First-principles data

indium gallium aluminum arsenide (In2GaAlAs4) [R3m]; DD-r2SCANH with spin-orbit coupling; lowest direct band-to-band transition energy minus band gap in DD-r2SCANH 0.00 eV
Ti4SiB7 [P-3m1]; r2SCAN; ΔH_f -0.99 eV/atom
thallium scandium telluride (TlScTe2) [R-3m]; r2SCAN+rVV10; mass density 6.70 g/cm³; E_hull (compound itself excluded from the hull) -50 meV per atom; cohesive energy E_c 3.95 eV/atom
LiBa2Th2ONF8 [I-4m2]; r2SCAN+rVV10; shear modulus G 58 GPa; E 147 GPa
titanium gold carbide (Ti3Au2C2) [R-3m]; r2SCAN; ΔH_f -0.74 eV/atom
titanium tin oxide (TiSn3O5) [Pmc21]; HSEsol; volume per atom 14.9 Å3/atom
TlTi2P3O12 [R-3c]; HSE06; theoretical E_gap 4.12 eV
La2Ta2C3 [C2/m]; r2SCAN; shear modulus G 48 GPa; E 129 GPa
Ni6GeP2 [P-62c]; r2SCAN; volume per atom 11.2 Å3/atom
AgHg2AuSiSeS4 [P21]; r2SCAN; ΔH_f -0.33 eV/atom
KSbO3 (potassium metaantimonate) [R-3]; r2SCAN; mass density 4.51 g/cm³; E_hull (compound itself excluded from the hull) 6 meV per atom; cohesive energy E_c 4.16 eV/atom
TiAlLaBaO6 [P4bm]; PBEsol; shear modulus G 111 GPa; E 278 GPa
sodium platinum iridium telluride (NaPtIr2Te6) [P-31m]; r2SCAN+rVV10; shear modulus G 23 GPa; E 57 GPa
Ir (iridium) [C2/m]; a learned potential, on slabs that it relaxed and DFT didn't; area-weighted surface energy of the Wulff shape (MLIP-relaxed slabs, no DFT relaxation) 2.52 J m-2; fractional contribution of the dominant facet family to the Wulff surface area, using MLFF-relaxed rather than DFT-relaxed slabs 39 %; equilibrium crystal shape (ECS) flatness (slabs relaxed by ML potential, not DFT) 1.64; Wulff shape elongation (MLIP-relaxed slabs, no DFT relaxation) 1.01; Wulff shape sphericity (MLIP-relaxed slabs, no DFT relaxation) 0.86
Ta3Bi4IO16 [P1]; r2SCAN+rVV10; ΔH_f -2.03 eV/atom
Ru3GaAs2 [P212121]; r2SCAN+rVV10; volume per atom 14.6 Å3/atom
Zr2ON2 [Fddd], non-spin-polarized; r2SCAN; volume per atom 14.0 Å3/atom
SrCaO4 [R-3]; HSE06; theoretical E_gap 5.19 eV
intermetallic La2Pd3Ga2 [Cmcm]; r2SCAN; mass density 8.24 g/cm³; E_hull (compound itself excluded from the hull) 26 meV per atom; cohesive energy E_c 4.56 eV/atom; electronic DOS g(E_F) 0.56 per eV per atom
tantalum germanide (TaGe) [P213]; HSE06; theoretical E_gap 0.00 eV
potassium aluminum telluride (KAlTe2) [I4/mcm]; r2SCAN; volume per atom 32.7 Å3/atom
Ca3Li4Si2N6 [C2/c]; r2SCAN+U ΔSCF, scaled to measurement; estimated energy of the first Ce³⁺ 4f–5d absorption band 1.57 eV
FeNi7Ge8Te8O48 [P-3]; r2SCAN+U; maximum on-site magnetic moment 3.54 μ_B; spontaneous magnetization 0.03 T; energetic preference for ferromagnetism over the lowest-lying alternative ordering -5 meV per magnetic atom
chromium titanium oxide (CrTi3O8) [Cmmm]; HSE06; volume per atom 10.0 Å3/atom